Computed values

Compound  Symmetry  Theory  Remark  Energy of mixing from GdScO3 and ScInO3 in the P-3m1 structure [meV/atom]
trigonal InSc4Gd3O12  P3m1  B3LYP  doubtful: it includes the strain energy of another functional's geometry  11.24
GdSc4In3O12  P3m1  PBE  doubtful: the cell and its end members may not have kept one structure  11.05